DFT-HSE06 gives an O vacancy (charge +1; the missing O was bonded to 3 In; nearest metals In at 2.0 Å, In at 2.2 Å, In at 2.8 Å, Ga at 3.3 Å and Ga at 3.9 Å) in amorphous In-Ga-Zn oxide (In:Ga:Zn = 1:2:1) (remark: not checked against measurements; a learned potential made the glass) an E(q) − [E(q+1) + E(q−1)]/2 (positive means charge state q is never stable) of 0.02 eV.
DFT-r2SCAN gives an In atom (bonded to 4 O and 1 H; to 5 O without the defect; 1.91 Å from the defect) at an O vacancy holding one H (charge -1; as H on metal; the missing O was bonded to 2 In and 1 Ga; nearest metals Ga at 1.7 Å, In at 1.9 Å, Ga at 3.3 Å, Zn at 3.6 Å and In at 3.7 Å) in amorphous InGaZnO4 of low density (4.75 g/cm³) (remark: not checked against measurements; a learned potential made the glass; it may ionize in a larger cell; metals trap two of the electrons, and in HSE06 such forms are almost never as stable as charge +1; without the cell's charged background, about 0.2 eV higher per unit of positive charge; with the core hole its sign may differ) an initial-state In 1s core-level binding energy shift relative to the In average in the defect-free film of 0.09 eV and a defect-induced initial-state shift in the In 1s binding energy of the same atom of 0.37 eV.
harmonic transition-state theory on r2SCAN+rVV10//rev-vdW-DF2 predicts that CNH(ads) → CN(ads) + H(ads) on Si-terminated tetragonal WSi2(112) (remark: the same calculation in rev-vdW-DF2 missed its lab check on barriers; the surface itself rearranges) has a log10(kf/s⁻¹) at 200 °C of 2.8, a log10(kf/s⁻¹) at 300 °C of 4.9 and a log10(kf/s⁻¹) at 400 °C of 6.3.
rev-vdW-DF2//r2SCAN+rVV10 predicts that the etch step (*C)3Si(OH) + HCl(g) → (*C)2SiCl(OH) + *CH (HCl breaking the Si-C back bond) on OH-functionalized (0001) surface of 4H-SiC (one Si–OH bond per top Si atom) (cell area 0.98 nm²) (remark: not checked against measurements; on the hexagonally stacked one of this polytype's two terraces) has a reactant adsorption energy (negative if bound) of -0.30 eV and a reaction energy from separated reactants to product of 2.78 eV.
PBE0-D3(BJ)//ωB97X-D3(BJ) predicts that electron-impact dissociative attachment of ZrCl2Br gas forming ZrClBr and Cl⁻ (remark: not checked against measurements) has a thermochemical onset at 0 K of 1.68 eV.
PBEsol on r2SCAN+rVV10 geometries gives a shorted capacitor of monoclinic (P21/c) Hf0.5Zr0.5O2 (001) between Ti-ended TiN(111) electrodes (8 cation planes thick, ordered alloy, clamped to the polar phase's lattice, twofold axis a along the polar phase's long axis, rock-salt TiN strained to fit the film, abrupt single-domain model) (remark: not checked against measurements) a magnitude of the film's internal electric field along the surface normal of 0.1 MV/cm.
rev-vdW-DF2 gives CCHCHCHCCHCHC(a) → CHCHCHC(a) + CCHCHC(a) on iodine-precovered rhodium (111) at 3.0 I nm⁻² (supercell area of 1.01 nm²) a TS bond distance of the cleaving C–C bond of 2.06 Å, a ν_imag of the transition state (magnitude, slab frozen) of 219 cm-1, a q_ads(TS), net Bader charge of -0.90 e and a zero-point energy contribution to the forward activation barrier of -0.08 eV.
scalar-relativistic MP2 gives an isolated pair of neutral P and La atoms (lowest electronic state found, relative to the separate atoms) (remark: not checked against measurements) an interaction potential at an internuclear distance of 2 Å of -1.933 eV and an interaction potential at an internuclear distance of 2.2 Å of -3.643 eV.
r2SCAN + transition-state theory predicts that amorphous indium gallium oxide (In:Ga = 3:1 in atomic ratio) with interstitial hydrogen (avg. over sites) (remark: a learned potential made the glass; not checked against measurements) has a log10(k/s⁻¹) for the lowest-barrier proton transfer between O atoms at 100 °C, q = +1 of 7.2, a log10(k/s⁻¹) for the lowest-barrier proton transfer between O atoms at 250 °C, q = +1 of 8.6 and a log10(k/s⁻¹) for the lowest-barrier proton transfer between O atoms at 400 °C, q = +1 of 9.6.
rev-vdW-DF2 gives the band of the bend of OH bonded to three In (the higher in wavenumber of 2 such; one mode per cell) at the reacting site after the step O-H* + HfCl4 → O-HfCl3* + HCl on hydroxylated bixbyite In2O3(111), with 3.4 bridging OH per nm² (1.8 nm² cell) (remark: such values missed their lab check in r2SCAN+rVV10; noisy force constants; the product may have lower forms) a ν̃_harm of 818 cm-1.
rev-vdW-DF2//r2SCAN+rVV10 predicts that the reaction O-H* + MoCl5 → O-MoCl4* + HCl at a full inhibitor layer of (dimethylamino)trimethylsilane (bound by SiMe3(NMe2) + H* → SiC3H9* + C2H7N; 2.8 per nm²) on amorphous SiO2 with 4.1 OH per nm² (1.45 nm² cell) (remark: not checked against measurements; one patch of a glass that a learned potential made; the slab has a lower form) has a reaction energy before product desorption, relative to the separated reactants of 1.54 eV.
LAK on r2SCAN geometries gives an In atom (bonded to 6 O at 2.08 to 2.29 Å) in amorphous In-Ga oxide (In:Ga = 2:1) (defect-free, quenched sample 2) (remark: such values missed their lab check, which had only other elements; a learned potential made the glass) a ¹¹⁵In C_Q of 195 MHz.
DFT-PBEsol predicts that chlorine at a Σ3 (110) twist grain boundary in body-centered cubic molybdenum (solute coverage 1.19 atoms/nm²) (remark: the same calculation in r2SCAN missed its lab check) has a solute segregation energy from its most stable site in bulk Mo to the most favourable segregation site (negative for exothermic segregation) of -0.51 eV.
DFT-PBEsol predicts that wurtzite GaN doped with 33.3% In on the cation sites ((0001) film, +2% biaxial strain, one Ga32In16N48 SQS, single-domain) (remark: not checked against measurements) has a stress-form piezoelectric constant (e33) of 1.19 C/m², a stress-form piezoelectric constant (e31) of -0.31 C/m², a stress-form piezoelectric constant (e15) of -0.24 C/m² and an e31,f of -0.68 C/m².
DFT-r2SCAN predicts that slip on (110) with slip vector [001] in cubic AlCo (Pm-3m) (normal strain of +3% across the plane (positive = tensile), σ⊥ held at the resulting value and its work included) (remark: not checked against measurements) has an unstable stacking energy, atoms relaxed only perpendicular to the fault plane of 1867 mJ/m², a normalised shear displacement at the peak of the γ-line, out-of-plane relaxation only of 0.5 and a τ_max (relaxed only along the normal) of 20.89 GPa.
DFT-r2SCAN predicts that F on O's site in amorphous In-Ga-Zn oxide (In:Ga:Zn = 3:2:1) (at an O site originally bonded to Ga at 1.91 Å, In at 2.17 Å, In at 2.21 Å, Zn at 2.24 Å) (remark: a learned potential made the glass; not checked against measurements; one site in one model) has an O vacancy filling energy relative to ½F2 (q = 0 empty, q = +1 filled, EF at the CBM, negative if exothermic) of -5.29 eV and an O vacancy filling energy relative to ½F2 (q = +2 empty, q = +1 filled, EF at the CBM, negative if exothermic) of -4.02 eV.